Calculated properties

r2SCAN meta-GGA gives the Sc-Cr-Mn compound ScCrMn in I2_12_12_1, no. 24 an average atomic basin volume of scandium from Bader analysis of 12.9 Å³, an average atomic basin volume of chromium from Bader analysis of 20.4 Å³ and an average atomic basin volume of manganese from Bader analysis of 20.7 Å³.

r2SCAN meta-GGA predicts that the Sc-Fe-Co compound Sc3FeCo8 in R3m, no. 160 has an average atomic basin volume of scandium from Bader analysis of 10.4 Å³, an average atomic basin volume of iron from Bader analysis of 13.8 Å³ and an average atomic basin volume of cobalt from Bader analysis of 14.1 Å³.

r2SCAN+rVV10 predicts that InSbO3 in R-3 has an average atomic basin volume of indium from Bader analysis of 11.3 Å³, an average atomic basin volume of antimony from Bader analysis of 24.4 Å³ and an average atomic basin volume of oxygen from Bader analysis of 15.3 Å³.

r2SCAN meta-GGA gives Nb in P-1, no. 2 an average atomic basin volume of niobium from Bader analysis of 18.6 Å³.

r2SCAN meta-GGA predicts that the La-Ag-Zn compound LaAg2Zn5 in Immm, no. 71 has an average atomic basin volume of lanthanum from Bader analysis of 23.5 Å³, an average atomic basin volume of silver from Bader analysis of 21.8 Å³ and an average atomic basin volume of zinc from Bader analysis of 16.6 Å³.

r2SCAN meta-GGA gives AgAu3Al in P21/c an average atomic basin volume of silver from Bader analysis of 16.7 Å³, an average atomic basin volume of gold from Bader analysis of 21.9 Å³ and an average atomic basin volume of aluminum from Bader analysis of 6.6 Å³.

r2SCAN+rVV10 gives mercury uranium iodide (HgUI4) in C2/c, no. 15 an average atomic basin volume of mercury from Bader analysis of 38.3 Å³, an average atomic basin volume of uranium from Bader analysis of 22.2 Å³ and an average atomic basin volume of iodine from Bader analysis of 48.0 Å³.

r2SCAN meta-GGA gives the Ta-Ru-Al compound Ta4Ru5Al in P4/mmm, no. 123 an average atomic basin volume of tantalum from Bader analysis of 13.2 Å³, an average atomic basin volume of ruthenium from Bader analysis of 18.8 Å³ and an average atomic basin volume of aluminum from Bader analysis of 5.8 Å³.

r2SCAN meta-GGA predicts that UB2 in P6/mmm has an average atomic basin volume of uranium from Bader analysis of 16.9 Å³ and an average atomic basin volume of boron from Bader analysis of 8.3 Å³.

r2SCAN meta-GGA predicts that NaTl-type NaIn has an average atomic basin volume of sodium from Bader analysis of 10.2 Å³ and an average atomic basin volume of indium from Bader analysis of 38.9 Å³.

r2SCAN meta-GGA predicts that Cr4AlSiC2 in P-6m2, no. 187 has an average atomic basin volume of chromium from Bader analysis of 10.0 Å³, an average atomic basin volume of aluminum from Bader analysis of 13.6 Å³, an average atomic basin volume of silicon from Bader analysis of 15.2 Å³ and an average atomic basin volume of carbon from Bader analysis of 9.5 Å³.

r2SCAN meta-GGA predicts that Pd7SbAs2 in I4/mmm, no. 139 has an average atomic basin volume of palladium from Bader analysis of 16.9 Å³, an average atomic basin volume of antimony from Bader analysis of 18.2 Å³ and an average atomic basin volume of arsenic from Bader analysis of 14.8 Å³.

r2SCAN meta-GGA gives the Tb-Zr-Al compound Tb4ZrAl15 in R-3m, no. 166 an average atomic basin volume of terbium from Bader analysis of 17.4 Å³, an average atomic basin volume of zirconium from Bader analysis of 17.3 Å³ and an average atomic basin volume of aluminum from Bader analysis of 19.2 Å³.

r2SCAN meta-GGA gives the Ba-Ru-Ir-Ga compound Ba2RuIrGa6 in Fm-3m, no. 225 an average atomic basin volume of barium from Bader analysis of 27.7 Å³, an average atomic basin volume of ruthenium from Bader analysis of 21.3 Å³, an average atomic basin volume of iridium from Bader analysis of 25.2 Å³ and an average atomic basin volume of gallium from Bader analysis of 20.8 Å³.

r2SCAN meta-GGA gives PbAl2S4 in Cccm an average atomic basin volume of lead from Bader analysis of 25.0 Å³, an average atomic basin volume of aluminum from Bader analysis of 5.1 Å³ and an average atomic basin volume of sulfur from Bader analysis of 31.6 Å³.

r2SCAN+rVV10 gives Na3Pa2NpSe6 in C2/m an average atomic basin volume of sodium from Bader analysis of 9.4 Å³, an average atomic basin volume of protactinium from Bader analysis of 22.9 Å³, an average atomic basin volume of neptunium from Bader analysis of 21.9 Å³ and an average atomic basin volume of selenium from Bader analysis of 35.6 Å³.

r2SCAN meta-GGA gives BaZr2O5 in C2/m an average atomic basin volume of barium from Bader analysis of 24.5 Å³, an average atomic basin volume of zirconium from Bader analysis of 10.4 Å³ and an average atomic basin volume of oxygen from Bader analysis of 15.3 Å³.

r2SCAN meta-GGA predicts that scandium selenide (Sc5Se4) in I4/m, no. 87 has an average atomic basin volume of scandium from Bader analysis of 13.5 Å³ and an average atomic basin volume of selenium from Bader analysis of 34.7 Å³.

r2SCAN+rVV10 gives silver osmium chloride (Ag3OsCl8) in C222, no. 21 an average atomic basin volume of silver from Bader analysis of 18.9 Å³, an average atomic basin volume of osmium from Bader analysis of 13.3 Å³ and an average atomic basin volume of chlorine from Bader analysis of 27.5 Å³.

r2SCAN meta-GGA predicts that lead titanium sulfide (PbTiS3) in Pnma, no. 62 has an average atomic basin volume of lead from Bader analysis of 23.8 Å³, an average atomic basin volume of titanium from Bader analysis of 9.0 Å³ and an average atomic basin volume of sulfur from Bader analysis of 25.9 Å³.

r2SCAN meta-GGA gives ScNi4Ga in Cmmm an average atomic basin volume of scandium from Bader analysis of 11.0 Å³, an average atomic basin volume of nickel from Bader analysis of 13.4 Å³ and an average atomic basin volume of gallium from Bader analysis of 13.5 Å³.

r2SCAN meta-GGA gives MnRhGe in P-62m an average atomic basin volume of manganese from Bader analysis of 11.6 Å³, an average atomic basin volume of rhodium from Bader analysis of 17.5 Å³ and an average atomic basin volume of germanium from Bader analysis of 15.3 Å³.

r2SCAN meta-GGA gives Ti4SiPN2 in P-6m2, no. 187 an average atomic basin volume of titanium from Bader analysis of 8.9 Å³, an average atomic basin volume of silicon from Bader analysis of 20.7 Å³, an average atomic basin volume of phosphorus from Bader analysis of 18.4 Å³ and an average atomic basin volume of nitrogen from Bader analysis of 11.6 Å³.

r2SCAN meta-GGA predicts that the Sc-Mn-In compound ScMn6In6 in Immm, no. 71 has an average atomic basin volume of scandium from Bader analysis of 13.7 Å³, an average atomic basin volume of manganese from Bader analysis of 15.3 Å³ and an average atomic basin volume of indium from Bader analysis of 24.6 Å³.

r2SCAN meta-GGA gives the Sr-Ca-Ag-Zn compound SrCaAg2Zn2 in P-3m1, no. 164 an average atomic basin volume of strontium from Bader analysis of 21.3 Å³, an average atomic basin volume of calcium from Bader analysis of 14.4 Å³, an average atomic basin volume of silver from Bader analysis of 30.6 Å³ and an average atomic basin volume of zinc from Bader analysis of 24.1 Å³.

r2SCAN meta-GGA predicts that the Mg-Hf-Zr compound Mg2HfZr4 in Cmmm, no. 65 has an average atomic basin volume of magnesium from Bader analysis of 19.2 Å³, an average atomic basin volume of hafnium from Bader analysis of 24.3 Å³ and an average atomic basin volume of zirconium from Bader analysis of 25.5 Å³.

r2SCAN+U predicts that CuTi3V2(PO4)6 in P1, no. 1 has an average atomic basin volume of copper from Bader analysis of 8.7 Å³, an average atomic basin volume of titanium from Bader analysis of 6.8 Å³, an average atomic basin volume of vanadium from Bader analysis of 11.6 Å³, an average atomic basin volume of phosphorus from Bader analysis of 2.8 Å³ and an average atomic basin volume of oxygen from Bader analysis of 15.1 Å³.

r2SCAN+rVV10 gives cesium europium magnesium telluride (CsEuMgTe3) in Cmcm, no. 63 an average atomic basin volume of cesium from Bader analysis of 40.3 Å³, an average atomic basin volume of europium from Bader analysis of 20.4 Å³, an average atomic basin volume of magnesium from Bader analysis of 7.3 Å³ and an average atomic basin volume of tellurium from Bader analysis of 54.4 Å³.

r2SCAN+U predicts that Rb2TlNpF8 in I-4m2 has an average atomic basin volume of rubidium from Bader analysis of 25.3 Å³, an average atomic basin volume of thallium from Bader analysis of 29.2 Å³, an average atomic basin volume of neptunium from Bader analysis of 14.3 Å³ and an average atomic basin volume of fluorine from Bader analysis of 15.4 Å³.

r2SCAN meta-GGA predicts that Sc4SeS4 in C2/m, no. 12 has an average atomic basin volume of scandium from Bader analysis of 10.6 Å³, an average atomic basin volume of selenium from Bader analysis of 27.8 Å³ and an average atomic basin volume of sulfur from Bader analysis of 28.2 Å³.

r2SCAN meta-GGA gives yttrium scandium aluminum nitride (YSc2AlN) in P4/mmm, no. 123 an average atomic basin volume of yttrium from Bader analysis of 16.0 Å³, an average atomic basin volume of scandium from Bader analysis of 12.6 Å³, an average atomic basin volume of aluminum from Bader analysis of 37.1 Å³ and an average atomic basin volume of nitrogen from Bader analysis of 15.0 Å³.

r2SCAN+rVV10 gives Rb4CrNp3S8 in R-3m an average atomic basin volume of rubidium from Bader analysis of 27.2 Å³, an average atomic basin volume of chromium from Bader analysis of 11.9 Å³, an average atomic basin volume of neptunium from Bader analysis of 20.8 Å³ and an average atomic basin volume of sulfur from Bader analysis of 30.8 Å³.